crystal, symmetry, case, functional, remark, result
Y on Hf's site near the interface of monoclinic HfO2(001) on amorphous SiO2, -, "distance from interface 2 into m-HfO2: 0.9 Å, site bonded to 7 oxygen atoms", HISS, one site in one model; a metastable level in HSE06; involves a charge at which the stack's own anions bond to each other; the same calculation in HSE06 missed its lab check, trap level Et(+1/0) above EV of monoclinic HfO2 2.07 eV
"octafluorocyclobutane adsorbed on Ge(100)-(2×1), with one H on each dimer atom", -, "coverage 0.78 × 10¹⁴ cm⁻², molecular state", HSE06-D3//r2SCAN+rVV10, not checked against measurements, binding energy to the surface (negative if bound) -0.26 eV
2H-aluminum nitride, -, "Zr_Al–Ge_Al pair, charge state +1, total spin 1/2, point group approx. Cs", DD-PBE0 on HSE06 geometries, this charge is never the stable one, total net spin on aluminum atoms 0.15 electrons; total net spin on germanium atoms 0.02 electrons; total net spin on nitrogen atoms 0.23 electrons; total net spin on zirconium atoms 0.60 electrons
4H-silicon carbide, -, "Mg_Si–Ge_Si pair, hk configuration on Si sites, total magnetic moment 3 μ_B for q = +1 and 2 μ_B for q = 0", HSE06 hybrid DFT, the pair isn't bound at some charges; such energies were too low in their lab check, "vertical PL energy, conduction band electron captured by the defect at q = +1 2.49 eV; E_abs for electron photoemission to the conduction band from q = 0 (vertical) 3.09 eV; vertical photoionisation energy for hole release from charge state +1 0.65 eV"
β-gallium oxide, C2/m, "Ge_Ga–C_O pair, charge 0, spin 1/2, on the Ga site with 4 O at a mean 1.84 Å and the O site with 3 Ga at a mean 1.87 Å, about C1 symmetry, nucleus: Ge with 3 O at 1.79 to 1.81 Å and 1 C at 1.83 Å, part of the defect, 1.83 Å from the atom with the most spin", DD-PBE0 on HSE06 geometries, -, nuclear quadrupole coupling constant CQ of ⁷³Ge 65.5 MHz; Voronoi spin population of the atom 0.021 electrons
gallium phosphide (GaP), F-43m, "As substituting for Ga at the Ga-core 60° perfect dislocation, Burgers vector 1/2⟨110⟩, line along ⟨110⟩, glide plane (111), core structure: glide set, with a 5/7 ring and a single period, one defect per 15.4 Å of line", dielectric-dependent r2SCAN hybrid on r2SCAN geometries, the same calculation in r2SCAN missed its lab check in Si, "defect–dislocation binding energy at midgap EF, q = 0 at the core and q = +1 in the bulk, positive for attraction 3.01 eV"
H segregant at the coincidence interface between Cu(111) and β-Si3N4(0001), -, "area per solute 0.50 nm², supercell with 9:1 surface cells, rotation angle 0°, in-plane strains in Si3N4 of -0.3% and -0.3%", r2SCAN meta-GGA, "not checked against measurements; an idealized interface, with no sites tried inside the Si3N4; may not be fully relaxed; the conductor would break within itself first; the fracture surfaces are metastable; holds only for this coverage, as the guest rebuilds the face; includes a transfer of charge that parted faces wouldn't have", energy to move a solute from an interstitial site in bulk Cu to the Si3N4 fracture surface (negative if bound) -1.66 eV
"bare θ-TaN(0001), ending in Ta", -, "N atom (in C4H12NSi; bonded to 2 C and Si, and to Ta of the surface) of reacted SiMe3(NMe2) (split into C4H12NSi (on Ta), CH2 (on Ta) and H (on Ta)), at a coverage of 1.12/nm²", r2SCAN on r2SCAN+rVV10 geometries, "the surface is metastable, as it has a lower form; other products may be lower", "Bader effective charge of nitrogen in the ground state -1.50 e; Bader atomic charge q(N) in the core-hole final state, hole charge counted -1.33 e; gain in QTAIM electron population of the adsorbate due to the core hole (exaggerates the charge transfer) 0.64"
MgO, Fm-3m, "As on Mg's site, neutral, 1 unpaired electron", HSE06 (partly with r2SCAN force constants) + T-matrix and Boltzmann transport, the same calculation in r2SCAN missed its lab check; leaves out scattering by the defect's spin or reorientation, critical defect concentration for a 10% drop in κL at 300 K 1.9e+19 cm⁻³; critical defect concentration for a 50% drop in κL at 300 K 2.7e+20 cm⁻³
amorphous phase of In-Ga-Zn-O with 1:3:6 cation stoichiometry, -, "O atom (bonded to 1 Ga and 3 Zn; 2.42 Å from the defect) at interstitial H (charge +1; as a hydroxyl; nearest metals Zn at 2.3 Å, Zn at 2.4 Å, Ga at 2.5 Å, Zn at 2.6 Å and Ga at 2.7 Å)", r2SCAN meta-GGA, "such values missed their lab check; a learned potential made the glass; the sign means little, as η is near 1", ¹⁷O quadrupolar coupling constant C_Q 2.73 MHz; asymmetry parameter η of the electric field gradient tensor 0.91
gas-phase dissociative electron attachment e⁻ + Mn(EtCp)(OH) → Mn(OH) + EtCp⁻, -, -, ωB97M-V//ωB97X-D3(BJ), not checked against measurements, thermochemical threshold at 0 K 1.61 eV
GaN(0001) with Cl:Ga(top) = 3:4, -, "reaction Ga* + Cl* + H2(g) → GaH* + HCl(g) at a top Ga atom (originally bonded to 3 N and 2 Cl), cell area 1.05 nm²", RPBE//r2SCAN+rVV10, not checked against measurements; the polar slab has an unscreened field, reaction energy of ligand uptake 0.37 eV
"magnesium- and titanium-codoped wurtzite GaN, with 8.33% and 8.33% of cation sites occupied, respectively", -, "Ga40Mg4Ti4N48 SQS (one configuration), (0001) film strained biaxially by +2%, homogeneous +P to -P or reverse switching through the layered hexagonal structure", r2SCAN+rVV10, this method missed its lab check; real films switch at far lower fields, "intrinsic coercive field from max. dE/dP along the path, forward switching 28.4 MV/cm; homogeneous-switching coercive field from the path's steepest slope, backward 27.5 MV/cm"
wet-chemical Ge-H bond oxidation by aqueous H2O2 in a Ge(SiH3)2(OH)-H cluster representing SiGe, -, "3 additional explicit water molecules, 1 M etchant, stepwise oxidation", PBE0-D3(BJ)/SMD//B3LYP-D4, this method missed its lab check, "Gibbs free energy of the reactant complex relative to the separated reactants at 25 °C 16.6 kJ/mol; ΔG‡(TS1) relative to separated reactants (Ge–O formation + 3 H transfers, 25 °C) 97.0 kJ/mol; ΔG(separated reactants → intermediate adduct) at 25 °C 88.5 kJ/mol; relative free energy ΔG of transition state 2 (H–O formation with rupture of Ge–H and O–O) at 25 °C with the separated reactants taken as zero 142.4 kJ/mol; G(product complex) − G(separated reactants) at 25 °C -362.1 kJ/mol"
SiO2 on (11-20) 4H-SiC, -, "Si atom (bonded to 2 O at 1.64 Å, 1 C at 2.01 Å and 1 Si at 2.48 Å; 1.6 Å from the defect's centre; 1.3 Å into the amorphous SiO2 from the interface) at an O vacancy (charge 0; 1.7 Å into the amorphous SiO2 from the interface) in a stack", PBEsol ΔSCF on HSE06 geometries, atoms' shifts narrowly missed their lab check; one small model of the interface; the frozen core made Si's shifts 12% too large in test molecules; includes this model's interface dipole, "Si 2p CLS vs. the mean BE inside defect-free 4H-SiC 1.07 eV; Si 2p core-level shift in the initial-state approximation, relative to the average for atoms inside the 4H-SiC in the absence of the defect 0.83 eV; screening term in ΔEB(Si 2p), with the mean line inside the defect-free 4H-SiC taken as zero 0.24 eV"
α-cristobalite SiO2(101) with 4.9 single silanols per nm², -, "band of the Si-O stretch of O bonded to Hf and Si (mixed with the Hf-O stretch of O bonded to Hf and Si; one mode per cell) at the reacting site after the step O-HfBr3* + H → O-HfBr2* + HBr (earlier: HfBr4 binds at O-H and loses Br as HBr), 1.6 nm² cell", r2SCAN+rVV10, such values missed their lab check in r2SCAN+rVV10; the product may have lower forms, vibrational frequency in the harmonic approximation 1035 cm⁻¹; harmonic band position after H → D exchange 1039 cm⁻¹
amorphous gallium-zinc oxide (1:5 Ga:Zn), -, "Zn atom (bonded to 4 O; 3.76 Å from the defect) at an O vacancy holding one H (charge +1; as H on metal; the missing O was bonded to 4 Zn; nearest metals Zn at 1.6 Å, Zn at 2.0 Å, Zn at 2.1 Å, Zn at 2.9 Å and Zn at 3.5 Å)", r2SCAN meta-GGA, "such values missed their lab check; a learned potential made the glass; the sign means little, as η is near 1", electric quadrupole interaction constant C_Q(⁶⁷Zn) 23.1 MHz; asymmetry parameter η of the electric field gradient tensor 0.98
monoclinic hafnium oxide, P2_1/c, "W_Hf–Sn_Hf pair, charge +1, spin 1/2, about C1 symmetry, nucleus: Hf with 7 O at 2.04 to 2.29 Å, 3.42 Å from the atom with the most spin", PBEsol on HSE06 geometries, -, Voronoi spin population of the atom 0.009 electrons
B4 zinc oxide, -, "Si_Zn center, charge state +2", HSE06 (partly with r2SCAN force constants) + T-matrix, not checked against measurements; the defect's scattering is probably a little low; a charged defect's resonance can depend on the cell's size, "f_res,min from the phonon scattering phase shifts, sharp or broad resonance 2.8 THz"
calcium oxide (CaO), Fm-3m, "stretched along [110], otherwise unconstrained", GGA-PBEsol, past the first instability in r2SCAN, true stress at 32.5% elongation 24.4 GPa; true stress at 35% elongation 24.0 GPa
the aqueous oxidation of the Ge-Ge bond of GeH2(GeH3)-GeH3 (a cluster model of germanium) by H2O2, -, "4 further explicit waters, etchant at 1 mol/L, one-step oxidation", ωB97M-V/C-PCM//B3LYP-D4, this method missed its lab check; the change with temperature is unreliable; ωB97M-V's barriers for Ge and SiGe are far above those from measured etch rates, log10 of the Eyring rate constant per bond (s⁻¹) at 80 °C and 1 M etchant -13.5
reaction Rh(cod)(Cp)* + O* → Rh(cyclo[CH2CH2CHCHCH2CHCHCH])(Cp)* + OH* on Rh(211) precovered with 7.9 O per nm², -, "1.78 nm² cell, cod: 1,5-cyclooctadiene", rev-vdW-DF2, "this method missed its lab check on clean surfaces' barriers; the surface itself rearranges; the layer rearranges into a higher form than its reference, and a lower one may exist; an adsorbate's ring lies on the surface, and has nearly left its metal; the barrier may be too high, as the path starts above the reactants' lowest state", Ea relative to separately adsorbed reactants 1.07 eV
amorphous phase of In-Ga-Zn-O with 1:1:4 cation stoichiometry, -, "O atom (bonded to 1 Ga and 3 Zn; 3.28 Å from the defect) at interstitial H (charge -1; as H on metal; nearest metals Zn at 1.7 Å, In at 2.0 Å, Zn at 2.8 Å, In at 3.3 Å and Zn at 3.4 Å)", HSE06 on r2SCAN geometries, such values missed their lab check; a learned potential made the glass; usually not the lowest form at this charge, ¹⁷O quadrupolar coupling constant C_Q -2.82 MHz
V_O + N near the interface of a-ZrO2 on a-Al2O3, -, "in the amorphous Al2O3, 0.1 Å away from interface 1", HSE06 hybrid DFT, one site in one model; the defect moves or rebonds away from this site; not checked against measurements, "binding energy with respect to atomic N (positive = exothermic binding), q = +1 → +1 3.89 eV"
amorphous phase of In-Ga-Zn-O with 1:2:1 cation stoichiometry, -, "O atom (bonded to 1 In, 2 Ga and 1 Zn; 3.22 Å from the defect) at interstitial H (charge -1; as a hydroxyl; nearest metals Ga at 2.4 Å, Ga at 2.4 Å, In at 2.8 Å, Ga at 2.9 Å and Ga at 3.0 Å)", r2SCAN meta-GGA, "not checked against measurements; a learned potential made the glass; it may ionize in a larger cell; metals trap two of the electrons, and in HSE06 such forms are almost never as stable as charge +1; includes a lasting rearrangement of the glass; without the cell's charged background, about 0.2 eV higher per unit of positive charge; with the core hole its sign may differ", "O 1s XPS binding energy shift (initial-state approximation) referenced to the mean of all O sites in the defect-free film -0.29 eV; ΔEB(O 1s, initial state) with respect to the same site in the defect-free cell -0.02 eV"
hafnium carbide (HfC), Fm-3m, "iron diffusion by exchange with a vacancy, substituting for C, as a complex with a vacant C site", optB86b-vdW on r2SCAN geometries, not checked against measurements; activation energies built on it missed their lab check, "3D migration barrier 2.45 eV; highest saddle-point energy for solute jumps, relative to the most stable solute–vacancy pair 0.40 eV"
amorphous phase of In-Ga-Zn-O with 2:1:1 cation stoichiometry, -, "O atom (of a hydroxyl; neighbours In at 2.08 Å (which has 6 O), In at 2.29 Å (6 O), In at 2.51 Å (7 O); H at 0.982 Å; 0.98 Å from the defect) at interstitial H (charge +1; as a hydroxyl; nearest metals Zn at 2.5 Å, In at 2.5 Å, Ga at 2.7 Å, In at 2.7 Å and In at 2.9 Å)", r2SCAN meta-GGA, "such values missed their lab check; a learned potential made the glass; includes a lasting rearrangement of the glass; the sign means little, as η is near 1", ¹⁷O quadrupolar coupling constant C_Q 5.25 MHz; asymmetry parameter η of the electric field gradient tensor 0.86
ruthenium aluminide (RuAl), Pm-3m, "Sb_Al center, rich limits from the elemental reference phases or the onset of spontaneous vacancy formation, neglecting secondary compound phases", RPBE on r2SCAN geometries, not checked against measurements, "Sb impurity formation energy in the Ru-rich limit, referenced to bulk Sb -0.19 eV; Sb impurity formation energy in the Al-rich limit, referenced to bulk Sb 1.07 eV"
an O vacancy with added H near the interface of HfO2 on Si(001), -, "6.5 Å into the amorphous HfO2 from interface 1, the upper (001) face of Si against HfO2", HISS, one site in one model; a lower structure may be missing; the passivant doesn't stay bonded at the defect; its depth differs with its charge; not checked against measurements, "binding energy with respect to atomic H (positive = exothermic binding), q = +2 → +2 1.86 eV"
amorphous HfO2/amorphous Al2O3 heterostructure, -, "O vacancy (charge 0; 0.5 Å into the amorphous HfO2 from the interface; nearest its centre are Hf at 1.8 Å, Al at 1.8 Å and O at 2.2 Å) in a stack", PBEsol on HSE06 geometries, atoms' shifts narrowly missed their lab check; one small model of the interface, "initial-state Hf 4f BE with the defect minus that without it, for one atom 2.5 Å from the defect center -0.08 eV; initial-state O 1s BE with the defect minus that without it, for one atom 2.6 Å from the defect center 0.16 eV; initial-state O 1s BE with the defect minus that without it, for one atom 2.7 Å from the defect center -0.47 eV; initial-state O 1s BE with the defect minus that without it, for one atom 2.8 Å from the defect center -0.08 eV; initial-state O 1s BE with the defect minus that without it, for one atom 2.9 Å from the defect center 0.13 eV; initial-state O 1s BE with the defect minus that without it, for one atom 3.0 Å from the defect center 0.17 eV"
"HCOOH(ads) → HCO(ads) + OH(ads) on O-covered Ru(0001), initial O coverage 5.9 atoms nm⁻²", -, A = 1.02 nm², harmonic transition-state theory on RPBE//rev-vdW-DF2, "the barrier may be too high, as the path starts above the reactants' lowest state", log10 kf(200 °C) in s⁻¹ 0.3; log10 kf(300 °C) in s⁻¹ 2.4; log10 kf(400 °C) in s⁻¹ 3.8; base-10 logarithm of the per-site reverse rate constant in s⁻¹ at 300 °C and unit coverages 6.8
reaction MoCp(CO)2(NO)* + O* → MoCp(CO)(NO)* + CO2* on Mo(321) precovered with 10.8 O per nm², -, A = 1.67 nm², rev-vdW-DF2, "this method missed its lab check on clean surfaces' barriers; the barrier may be too high, as the path starts above the reactants' lowest state; the layer rearranges into a higher form than its reference, and a lower one may exist; the clean surface's cell may differ in width; the clean surface's value is doubtful", "transition-state destabilization relative to the clean surface, both energies referenced to the gas (positive = less stable) 4.26 eV"